Compound & Symmetry & Case & Theory & Remark & E_form [eV] \\
\hline
InAl₆P₇ & Cm & neutral Al vacancy (site 3 of 6), 42-atom host supercell, chemical potentials taken from the elemental phases & DFT (PBE) & doubtful: it includes the strain energy of another functional's geometry & 5.01 \\
Cu2CdO4 & I41/amd & neutral Cu vacancy, 28-atom cell, from the pure elements & DFT (LDA) & - & 4.94 \\
ordered Si₀.₅Ge₀.₂₅Sn₀.₂₅ & P3m1 & neutral Sn vacancy, 36-atom host supercell, chemical potentials taken from the elemental phases & DFT (r2SCAN) & doubtful & 1.60 \\
SrMg2 & P63/mmc & neutral Mg vacancy (site 1 of 2), 36-atom cell, Mg-rich & DFT (PBE) & doubtful: it includes the strain energy of another functional's geometry & 1.08 \\